Computed values

Within GW (G₀W₀@HSE06), tantalum(V) oxide (Ta2O5) (C2/m) (+0.8% uniaxial strain parallel to [001]) is found to have a theoretical band gap of 5.58 eV. Experiment gives unstrained Ta2O5 (phase not stated) a band gap of 3.9 eV.
Within HISS+SOC, ordered Cs1.5Rb0.5Se (Ibam) is found to have a theoretical band gap of 2.85 eV.
Sr3TaN3 (Cmcm) was studied in WC, where its theoretical band gap equals 0.88 eV.
Within optB88-vdW, Pt2Cu3Au3 (Pm) (Pm ordered phase, 43% dissimilar pairs) is found to have a theoretical band gap of 0.00 eV.
Within AM05, Hf2Zr6ON (Fm-3m) is found to have a theoretical band gap of 0.00 eV.
Within HSEsol, Ru2Si (Fm-3m) is found to have a theoretical band gap of 0.00 eV.
Cs3H2F (P-3m1) was studied in mTASK, where its theoretical band gap equals 6.67 eV.
Within DD-PBE0, CdBH5 (C2/c) (ε_biax = -1% in the (001) plane) is found to have a theoretical band gap of 4.27 eV.
Within DFT-HSE06, SrCa4Ag5 (P4/mmm) is found to have a theoretical band gap of 0.00 eV.
In7GaSe4S4 (P3m1) (-0.75% uniaxial strain parallel to [0001]) was studied in HSE06+D3, where its theoretical band gap equals 1.41 eV.
Within HSEsol, RbAlAsH (P63mc) (in the RbAlPH lattice) is found to have a theoretical band gap of 2.44 eV.
4H-germanium (P63/mmc) ([0001]–[11-20] shear strain: +4.5%) was studied in BLYP, where its theoretical band gap equals 0.00 eV.
Y2O3 (Ia-3) (on the lattice of La2O3) was studied in DFT-r2SCAN, where its theoretical band gap equals 3.96 eV. Measurements on unstrained Y2O3 (cubic, Ia-3) find a band gap of 6.0 eV.
calcium thiosilicate (Ca2SiS4) (P21/m) was studied in DFT-HSE06, where its theoretical band gap equals 3.58 eV.
15R-zinc(II) sulfide (R3m) was studied in DFT-HSE06, where its theoretical band gap equals 3.31 eV. Measurements on ZnS (β (cubic)) find a band gap of 3.6 eV (direct).
Ga2TeSe4 (I4/m) (+1% uniaxial strain along [001]) was studied in GLLB-SC, where its theoretical band gap equals 2.65 eV.